Calculations on the N_P–P_In complex in zinc-blende InP (F-43m) (charge 0, C3v symmetry) with r2SCAN (remark: further local modes may be missing) yield a mean distance from N to 3 In neighbours (for the defect's N, 64-site cell, one k-point) of 2.111 Å, a mean distance from P to 3 P neighbours (for the defect's P, 64-site cell, one k-point) of 2.281 Å and a net spin moment of 0 μB.